DFT results

Compound & Symmetry & Method & Result & experimental value \\
\hline
BaLaF5 & C2/c & r²SCAN & density ρ 5.33 g/cm3; energy above the convex hull of competing phases 30 meV/atom; energy of cohesion 5.83 eV per atom & - \\
InGe$_{2}$Te$_{3}$ & Immm, No. 71 & r²SCAN+rVV10 & density ρ 6.49 g/cm3; energy above the convex hull of competing phases 92 meV/atom; energy of cohesion 3.16 eV per atom; N(E$_{F}$) 0.38 per eV per atom & - \\
indium selenide (In$_{4}$Se) & I4/m, No. 87 & HSE06+D3 & density ρ 7.41 g/cm3; energy above the convex hull of competing phases 101 meV/atom & - \\
Al$_{3}$CuAs$_{2}$Se$_{2}$ & P-4m2, No. 115 & r²SCAN & density ρ 4.23 g/cm3; energy above the convex hull of competing phases 10 meV/atom; energy of cohesion 3.87 eV per atom & - \\
Sc$_{2}$Mo intermetallic & P4/nmm, No. 129 & r²SCAN & density ρ 4.82 g/cm3; energy above the convex hull of competing phases 45 meV/atom; energy of cohesion 4.52 eV per atom; N(E$_{F}$) 0.76 per eV per atom & - \\
B2 AlPd & Pm-3m, No. 221 & r²SCAN & density ρ 7.80 g/cm3; energy above the convex hull of competing phases 35 meV/atom; energy of cohesion 4.74 eV per atom; N(E$_{F}$) 0.30 per eV per atom & density = 7.812 g/cm³ (cubic, phase stable above 1128 K, X-ray) \\
Li4IrO5 & I4/m & r²SCAN & density ρ 5.78 g/cm3; energy above the convex hull of competing phases 54 meV/atom; energy of cohesion 4.40 eV per atom & - \\
La$_{3}$Pd$_{2}$Sn$_{3}$ intermetallic & Cmcm, No. 63 & r²SCAN & density ρ 7.69 g/cm3; energy above the convex hull of competing phases 10 meV/atom; energy of cohesion 4.66 eV per atom; N(E$_{F}$) 0.39 per eV per atom & - \\
Ca$_{5}$Ga$_{3}$ intermetallic & I4/mcm, No. 140 & r²SCAN & density ρ 2.92 g/cm3; energy above the convex hull of competing phases 6 meV/atom; energy of cohesion 2.80 eV per atom; N(E$_{F}$) 0.54 per eV per atom & - \\
YZrNi$_{2}$ intermetallic & P2$_{1}$/m, No. 11 & r²SCAN & density ρ 6.78 g/cm3; energy above the convex hull of competing phases 5 meV/atom; energy of cohesion 5.18 eV per atom; N(E$_{F}$) 0.68 per eV per atom & - \\
scandium beryllium telluride (Sc$_{6}$BeTe$_{2}$) & P-62m, No. 189 & r²SCAN+rVV10 & density ρ 4.57 g/cm3; energy above the convex hull of competing phases 7 meV/atom; energy of cohesion 4.45 eV per atom; N(E$_{F}$) 0.85 per eV per atom & - \\
LaSiBO5 & P31 & r²SCAN & density ρ 4.64 g/cm3; energy above the convex hull of competing phases -26 meV/atom; energy of cohesion 6.87 eV per atom & - \\
LaSeBr & P21/c & r²SCAN+rVV10 & density ρ 5.14 g/cm3; energy above the convex hull of competing phases 17 meV/atom; energy of cohesion 5.12 eV per atom & - \\
Li$_{2}$CsBS$_{3}$ & Pnma, No. 62 & r²SCAN & density ρ 2.60 g/cm3; energy above the convex hull of competing phases -5 meV/atom; energy of cohesion 3.95 eV per atom & - \\
Ba3TiO5 & P4/ncc & r²SCAN & density ρ 5.57 g/cm3; energy of cohesion 5.96 eV per atom & - \\
PtSbTe & P213 & r²SCAN+rVV10 & density ρ 10.40 g/cm3; energy above the convex hull of competing phases 49 meV/atom; energy of cohesion 4.24 eV per atom; N(E$_{F}$) 0.43 per eV per atom & - \\
orthorhombic LaInO3 & Pnma & r²SCAN & density ρ 7.12 g/cm3; energy above the convex hull of competing phases -31 meV/atom; energy of cohesion 5.76 eV per atom & - \\
MnNi$_{4}$ intermetallic & I4/m, No. 87 & r²SCAN & density ρ 8.66 g/cm3; energy above the convex hull of competing phases 54 meV/atom; energy of cohesion 4.48 eV per atom; N(E$_{F}$) 0.73 per eV per atom & - \\
YTlP$_{2}$Se$_{6}$ & P2$_{1}$, No. 4 & r²SCAN+rVV10 & density ρ 5.31 g/cm3; energy above the convex hull of competing phases -42 meV/atom; energy of cohesion 3.76 eV per atom & - \\
tantalum vanadium oxide (TaVO$_{4}$) & I4$_{1}$md, No. 109 & r²SCAN+U & density ρ 7.38 g/cm3; energy above the convex hull of competing phases -46 meV/atom & - \\
tetragonal diplatinum silicide & - & r²SCAN & density ρ 15.00 g/cm3; energy above the convex hull of competing phases -72 meV/atom; energy of cohesion 6.09 eV per atom; N(E$_{F}$) 0.23 per eV per atom & density = 16.268 g/cm³ (X-ray) \\
Cd4OSe3 & P-43m & r²SCAN & density ρ 5.81 g/cm3; energy above the convex hull of competing phases 89 meV/atom; energy of cohesion 2.64 eV per atom & - \\
SnDySbO$_{6}$ & P312, No. 149 & HSE & density ρ 7.06 g/cm3; energy above the convex hull of competing phases 15 meV/atom & - \\
NiAs-type nickel bismuthide & - & GGA-PBEsol & density ρ 11.79 g/cm3; energy above the convex hull of competing phases 4 meV/atom; N(E$_{F}$) 0.65 per eV per atom & - \\
Mo$_{3}$Te$_{3}$Se & R-3, No. 148 & r²SCAN+rVV10 & density ρ 7.17 g/cm3; energy of cohesion 4.39 eV per atom; N(E$_{F}$) 0.512 per eV per atom & - \\
LaAgIn$_{2}$ intermetallic & I4/mmm, No. 139 & r²SCAN & density ρ 7.75 g/cm3; energy above the convex hull of competing phases 38 meV/atom; energy of cohesion 3.38 eV per atom; N(E$_{F}$) 0.44 per eV per atom & - \\
sodium palladium hydride (Na$_{2}$PdH$_{2}$) & I4/mmm, No. 139 & r²SCAN & density ρ 3.64 g/cm3; energy above the convex hull of competing phases -37 meV/atom; energy of cohesion 2.51 eV per atom; N(E$_{F}$) 0.07 per eV per atom & - \\
ziesite (copper(II) pyrovanadate) & - & r²SCAN & density ρ 3.87 g/cm3; energy above the convex hull of competing phases -7 meV/atom; energy of cohesion 5.25 eV per atom & density = 3.86 g/cm³ (β (ziesite), measured specific gravity, synthetic) \\
yttrium indium telluride (YInTe$_{3}$) & Ama2, No. 40 & r²SCAN+rVV10 & density ρ 5.16 g/cm3; energy above the convex hull of competing phases 41 meV/atom; energy of cohesion 3.91 eV per atom & - \\
tin tantalum oxide (SnTaO$_{3}$) & C2, No. 5 & r²SCAN & density ρ 6.91 g/cm3; energy above the convex hull of competing phases 108 meV/atom; energy of cohesion 6.31 eV per atom & - \\
Ir$_{2}$ZrIn intermetallic & R-3m, No. 166 & r²SCAN & density ρ 14.03 g/cm3; energy of cohesion 6.17 eV per atom; N(E$_{F}$) 0.414 per eV per atom & - \\
magnesium nickel oxide (Mg$_{3}$NiO$_{4}$) & Pm-3m, No. 221 & r²SCAN+U & density ρ 4.38 g/cm3; energy above the convex hull of competing phases -5 meV/atom & - \\